Calculated properties

GLLB-SC run on ordered SnS₀.₅Se₁.₅ (P-3m1), +1% (0001) biaxial strain, out-of-plane dimension fixed finished: me* = 0.40 m₀
PBEsol run on cubic perovskite HfSrO₃ finished: me* = 0.47 m₀